DFT results

At the DFT-PBE level, CaSi2 (space group I41/amd) shows an electronic DOS in a window of about ±0.2 eV centered on the Fermi energy of 0.273 states/eV per atom.

At the HSE06@PBE level, Mg2CdZnO4 (space group Pm) (+2.25% shear strain between [001] and [010]) shows a calculated lowest direct band-gap energy E_dir of 2.734 eV.

At the DFT-r2SCAN level, Si₄C₃Ge (space group Amm2) (under uniaxial strain of +0.8% in the [010] direction) shows a longest center-to-vertex distance in the Ge coordination polyhedron of 2.225 Å and an average transverse strain of -0.183 %.

At the HSE06@PBE level, NaBe₂BO₃F₂ (space group R32) (pressure: 5 GPa) shows a calculated lowest direct band-gap energy E_dir of 8.927 eV.